Calculated properties

AlNS2Cl6 (P21/m, No. 11) / r²SCAN+rVV10 / energy separation between the two highest valence bands 0.00 eV
TiFe4Al (F-43m) / r2SCAN / Im ε_inter at ħω = 0.5 eV 87 / Im ε_inter at ħω = 0.75 eV 49 / Im ε_inter at ħω = 1 eV 53 / Im ε_inter at ħω = 1.25 eV 39 / Im ε_inter at ħω = 1.5 eV 33 / Im ε_inter at ħω = 2 eV 25
CaBi2O5 (Pbca) / r2SCAN / average Bader charge of Ca 1.61 e / average Bader charge of Bi 2.24 e / average Bader charge of O -1.22 e
CeHf3O8 (P1, No. 1) / r2SCAN / per-atom electron population of the occupied Ce(5d) states 1.4 / band center ε_5d − E_VBM of occupied Ce states -3.16 eV / per-atom electron population of the occupied Ce(4f) states 0.9 / band center ε_4f − E_VBM of occupied Ce states -1.44 eV / per-atom electron population of the occupied Hf(5d) states 1.6 / band center ε_5d − E_VBM of occupied Hf states -3.24 eV
CsGdNiO3 (Cmcm, No. 63) / r²SCAN+U / closest Ni–O contact distance 1.92 Å / closest Gd–O contact distance 2.32 Å / closest Cs–O contact distance 3.18 Å
CeZrN2Te (P21/m, No. 11) / r2SCAN / energy above the convex hull 21 meV atom⁻¹ / atomisation energy per atom 6.03 eV atom⁻¹ / D_calc 6.41 g cm⁻³ / heat of formation with spin-orbit effects included -1.726 eV atom⁻¹
CoPd3 (Imm2, No. 44) / r²SCAN with spin–orbit coupling / cobalt orbital moment m_orb for S ∥ c 0.084 Bohr magnetons / orbital magnetic moment of cobalt with spins along the b axis 0.092 Bohr magnetons
CdPuF6 (Fm-3m, No. 225) / r2SCAN / energy above the convex hull 103 meV atom⁻¹ / atomisation energy per atom 4.47 eV atom⁻¹ / D_calc 4.70 g cm⁻³ / heat of formation with spin-orbit effects included -3.282 eV atom⁻¹
YFeRu (Imma) / r2SCAN (remark: metallic, and in good metals electrons carry most of the heat) / B/G 2.90 / longitudinal speed of sound 4.92 km s⁻¹ / speed of sound (transverse waves) 2.39 km s⁻¹ / average sound velocity 2.68 km s⁻¹ / Debye temperature T_D 309 K / κ_min 0.81 W m⁻¹ K⁻¹
Li2PuN2 (P-3m1, No. 164) / r2SCAN / reflectance at 450 nm 21 % / reflectance at 550 nm 22 % / reflectance at 633 nm 24 % / reflectance at 650 nm 24 %
Y2Pd2Al (Immm, No. 71) / r2SCAN / EFG V_zz (Y) 4.27 ×10²¹ V/m² / (V_xx − V_yy)/V_zz at the Y site 0.58 / EFG V_zz (Pd) 14.0 ×10²¹ V/m² / (V_xx − V_yy)/V_zz at the Pd site 0.31 / absolute value of the nuclear quadrupole coupling constant of palladium 223 MHz / highest Pd NQR frequency 65.7 MHz
PtS2 (P21/c, No. 14) / r²SCAN+rVV10 / E_f -0.38 eV atom⁻¹; vs measured: PtS2 (P-3m1): formation enthalpy -108.8 kJ/mol
Ba2InAsTe5 (Cmc21, No. 36) / r²SCAN+rVV10 / average volume of barium atoms by Bader partitioning 28.5 Å³ / average volume of indium atoms by Bader partitioning 23.1 Å³ / average volume of arsenic atoms by Bader partitioning 22.2 Å³ / average volume of tellurium atoms by Bader partitioning 42.9 Å³
Au8ZnSn2 (C2/m, No. 12) / r2SCAN / density of electronic states at ε_F 0.29 per eV per atom
La6CoTe2 (P-62m, No. 189) / r²SCAN+rVV10 / maximum spin moment within an atomic sphere 0.17 Bohr magnetons
C10H10FNO3S (P-1, No. 2) / r²SCAN+rVV10 / E_f -0.32 eV atom⁻¹